Simulation summary

Ra2HgAs2 (P4/mbm), point defect Bi_As, 1 out of 12 by DFT (PBEsol) => mean density of states in a window of roughly ±0.4 eV centred on E_F 0.396 states/eV per atom
Ba2LaZrO6 (C2/m), neutral point defect Zr_Ba, supercell size: 30 atoms by BEEF-vdW => mean density of states in a window of roughly ±0.4 eV centred on E_F 0.686 states/eV per atom